First-principles data

Ce2Sm2C2I2Br3 (C2/m)
functional: r2SCAN+rVV10
2p-projected electron count per C site in the occupied bands: 3.1
occupied C 2p band center relative to the Fermi level: -4.06 eV
5p-projected electron count per I site in the occupied bands: 5.2
occupied I 5p band center relative to the Fermi level: -4.87 eV
4p-projected electron count per Br site in the occupied bands: 5.3
occupied Br 4p band center relative to the Fermi level: -5.26 eV

FrCoTaO2F4 (C2)
functional: r2SCAN+U
cell volume per atom: 16.6 Å3/atom

C18H28CuF2N4O6 (P-1)
functional: r2SCAN+rVV10
shortest H–O distance: 0.98 Å
shortest N–H distance: 1.02 Å
shortest H–C distance: 1.08 Å
shortest C–O distance: 1.26 Å
shortest C–F distance: 1.35 Å
nearest-neighbour C–C distance: 1.38 Å

YRu2IrC (P4/mmm)
functional: r2SCAN meta-GGA
real part of the dielectric function at 633 nm: 16
ε″(633 nm): 19